HSE06 on r2SCAN geometries run on amorphous InGaZnO4 of low density (4.75 g/cm³), Ga atom (bonded to 4 O at 1.83 to 1.87 Å) (the higher in coupling of 2 such), defect-free, quenched sample 6 (remark: such values missed their lab check; a learned potential made the glass) finished: ⁷¹Ga quadrupolar coupling constant C_Q = 17.6 MHz
rev-vdW-DF2 run on CpH(ads) → Cp(ads) + H(ads) on Mo(111) (remark: not checked against measurements) finished: energy change of the surface reaction, each species adsorbed on its own = -0.65 eV
PBEsol run on alpha-cristobalite SiO2 (101) surface carrying 4.9 × 10¹⁴ NH2/cm², band of the N-C stretch of CH3 bonded to N (mixed with the N-C stretch of CH2 bonded to C and N; skeletal bend at Hf bonded to five N; the higher in wavenumber of 2 such; one mode per cell) at the reacting site after the step N-H* + Hf(NEtMe)4 → N-Hf(NEtMe)3* + HNEtMe, simulation cell of 1.6 nm² (remark: not checked against measurements; one of several forms of this termination; the product may have lower forms) finished: surface-normal component of the infrared intensity per cell = 3.5 km/mol
r2SCAN run on H2 interstitial in amorphous In-Ga oxide with a cation ratio of In:Ga = 3:1, electron chemical potential at the CBM, H2 gas reservoir (remark: a learned potential made the glass; not checked against measurements) finished: std. dev. of E_form among sites neighboring voids where H2 does not dissociate (charge 0) = 0.07 eV
optB88-vdW//rev-vdW-DF2 run on reaction 4/3 AlH3(N(CH3)3)(g) + RuCl4(g) → Ru(s) + 4/3 AlCl3(g) + 4/3 N(CH3)3(g) + 2 H2(g) (remark: this method missed its lab check, putting depositions too far uphill) finished: reaction energy (electronic) = -5.71 eV, free energy change of the reaction at 200 °C, 1 bar of each gas = -7.10 eV, free energy change of the reaction at 300 °C, 1 bar of each gas = -7.36 eV, free energy change of the reaction at 400 °C, 1 bar of each gas = -7.63 eV
r2SCAN run on monoclinic hafnium oxide, (Sn_Hf–O_i) defect complex, charge 0, on the O site with 3 Hf at 2.04 to 2.14 Å, atom: Hf with 8 O at 2.07 to 2.28 Å, 2.2 Å from the defect finished: ground-state q_Bader(Hf) = 2.66 e, Hf Bader charge variation ΔQ with respect to the perfect lattice = 0.01 e
LAK ΔSCF on r2SCAN geometries run on amorphous In-Ga-Zn oxide (In:Ga:Zn = 1:3:6), Zn atom (with a share of the trapped electrons; neighbours O at 1.90, 1.95 and 2.03 Å; nearest metal Zn at 2.58 Å; 2.61 Å from the defect) at an O vacancy holding one H (charge -1; as H on metal; the missing O was bonded to 2 Ga and 2 Zn; nearest metals Ga at 1.8 Å, Ga at 2.2 Å, Zn at 2.4 Å, Zn at 2.6 Å and Zn at 2.9 Å) (remark: not checked against measurements; a learned potential made the glass; metals trap two of the electrons, and in HSE06 such forms are almost never as stable as charge +1; without the cell's charged background, about 0.2 eV higher per unit of positive charge) finished: Zn 2p core-level shift (CLS) from the mean Zn binding energy in the pristine film = -0.23 eV
ωB97M-V//r2SCAN+rVV10 run on amorphous Al2O3 with 7.2 OH/nm², PH3 adsorbed, supercell area of 1.11 nm² (remark: not checked against measurements; includes a surface proton's move; one patch of a glass that a learned potential made; the slab has a lower form) finished: molecular adsorption energy (negative if bound) = -0.49 eV
ωB97M-V/SMD//B3LYP-D4 run on wet-etch step in which H3PO4 in water breaks the Si-N bond of the SiCN cluster model Si(NH2)3-N(CH3)SiH3, with 3 extra explicit water molecules and 1 M etchant, via an associative route (remark: this method missed its lab check) finished: E_elec(RC) rel. to isolated reactants = -86.7 kJ/mol, ΔE_elec of TS1 (Si–O formation, H transfer) vs. separated reactants = -62.8 kJ/mol, electronic energy ΔE of the first intermediate (an adduct) with the separated reactants as zero = -157.8 kJ/mol, electronic energy of TS2 (2 H transfers) relative to the separated reactants = -98.0 kJ/mol, electronic energy change on forming the second intermediate (an adduct) from the isolated reactants = -135.1 kJ/mol, TS3 electronic energy relative to the sum of the isolated reactant energies (2-fold H transfer) = -106.9 kJ/mol
rev-vdW-DF2//r2SCAN+rVV10 run on H-terminated Si(111) surface, one H atop each top Si atom, after F substitution of 2.6 H nm⁻², removal of one surface atom as SiF(g), cell area 1.15 nm² (remark: not checked against measurements; an upper bound) finished: lowest-energy removal cost among the sites examined, any ligands taken off the surface = 5.66 eV
optB88-vdW//rev-vdW-DF2 run on reaction Mo((CH3)3CN)2(N(CH3)2)* → Mo((CH3)3CN)2* + N(CH3)2* on Mo/N-terminated β-Mo2N(001) (remark: the same calculation in rev-vdW-DF2 missed its lab check; the program warned about an electronic state) finished: activation energy (Ea) relative to the adsorbed reactant state = 0.66 eV
HSE06-D3(BJ)//r2SCAN+rVV10 run on amorphous Ta2O5 with 4.7 OH per nm², reaction MoCl5 → MoCl4* + Cl* at a full inhibitor layer of acetic acid (bound by AcOH + OH* → C2H3O2* + H2O; 3.9 per nm²), 1.27 nm² cell (remark: not checked against measurements; a lower path may exist; one patch of a glass that a learned potential made; the reference layer relaxed to a lower form; the slab has a lower form; the top may be a constrained point on the way into the layer) finished: transition-state energy relative to the separated reactants = -0.22 eV
r2SCAN run on ruthenium aluminide (Pm-3m, cubic), free-standing (100) nanofilm (thickness 3.13 nm), 21 atomic planes, both outermost planes Al, [010] transport at 300 K, from projections onto atom-centered spheres finished: layer-resolved ballistic conductance fraction (layer 7 from the top, Al plane) = 0.4 %, layer-resolved ballistic conductance fraction (layer 8 from the top, Ru plane) = 10.9 %, layer-resolved ballistic conductance fraction (layer 9 from the top, Al plane) = 0.4 %, layer-resolved ballistic conductance fraction (layer 10 from the top, Ru plane) = 10.8 %, layer-resolved ballistic conductance fraction (layer 11 from the top, Al plane) = 0.4 %
RPBE//rev-vdW-DF2 run on Al(N(CH3)2)* + H* → Al* + HN(CH3)2* on Al/Ir-terminated IrAl(110) (remark: this method puts whole depositions too far uphill) finished: energy change of the surface reaction, each species adsorbed on its own = 1.15 eV
transition-state theory on optB88-vdW//r2SCAN+rVV10 run on clean (111) facet of Cu, reaction Ru(tmm)(CO)3 → Ru(tmm)(CO)2* + CO* (Ru(tmm)(CO)3 = tricarbonyl(trimethylenemethane)ruthenium) at a full inhibitor layer of 1-hexyne (bound by BuCCH → C6H9* + ½ H2; 6.1 per nm²), less one molecule per cell,, at a gas pressure of 10 Pa, in a 1.48 nm² simulation cell (remark: not checked against measurements; from a constrained structure, not a true saddle; the inhibitors move aside, over an unknown barrier; the product can fall back, so it assumes a further step that takes 1 s; the top may be a constrained point on the way into the layer; with estimated vibrations) finished: log10(net TOF / s⁻¹) at 150 °C, without competing reactions = -20.5, log10(net TOF / s⁻¹) at 250 °C, without competing reactions = -17.0, log10(net TOF / s⁻¹) at 350 °C, without competing reactions = -15.8
transition-state theory on CCSD(T)//PBE0-D3(BJ) run on gas-phase reaction AsI3 + NH3 → AsI2(NH2) + HI (remark: not checked against measurements; the saddle lies below the separated products; the barrier from the reactants' complex may be much higher) finished: log10 of the effective first-order rate constant in s⁻¹ for 100 Pa of coreactant at 200 °C = -3.4, log10 of the effective first-order rate constant in s⁻¹ for 100 Pa of coreactant at 300 °C = -2.3, log10 of the effective first-order rate constant in s⁻¹ for 100 Pa of coreactant at 400 °C = -1.5
HISS run on interstitial H in amorphous In-Ga oxide (In:Ga = 1:2), 180-atom sample no. 7 (remark: a learned potential made the glass; the activation energy is too high, to judge by measurements) finished: long-range diffusion barrier relative to the most stable site, q = +1 = 1.50 eV
rev-vdW-DF2 run on bond scission of adsorbed CH3CH(CH3)OH that gives CH3CH(CH2)OH* and H* on iridium (111) (remark: this method missed its lab check) finished: activation energy (Ea) relative to the adsorbed reactant state = 0.66 eV, saddle-point energy with respect to the gaseous reactant = -0.20 eV
HSE06+D3(BJ) run on O dangling bond (backed by two Al) near the interface of amorphous Al2O3 on monolayer MoS2, distance from interface 2 into the amorphous Al2O3: 2.0 Å (remark: one site in one model; the defect moves or rebonds away from this site; this method missed its lab check) finished: thermodynamic charge transition level ε(+1/0) relative to the valence band maximum of monolayer MoS2 = 0.24 eV
harmonic transition-state theory on rev-vdW-DF2 run on loss of one H atom from adsorbed HCOOH to the Rh(111) surface, leaving HCOO* and H*, at a CO precoverage of 9.9 per nm², A = 1.01 nm² (remark: this method missed its lab check on clean surfaces' barriers; the barrier may be too high, as the path starts above the reactants' lowest state) finished: log10(kf/s⁻¹) at 200 °C = 4.5, log10(kf/s⁻¹) at 300 °C = 5.9, log10(kf/s⁻¹) at 400 °C = 6.9, log10(k_rev/s⁻¹) at 300 °C, per site at unit coverages = 8.8